formula  system  method  remark  length of the new Si-S bond in the product [Å]  length of the new H-O bond in the product [Å]
amorphous SiO$_{2}$ with 4.1 OH/nm²  reaction OH* + EtSH → SEt* + H2O (surface group's replacement), 1.45 nm² cell  r²SCAN+rVV10  one patch of a glass that a learned potential made  2.10  0.98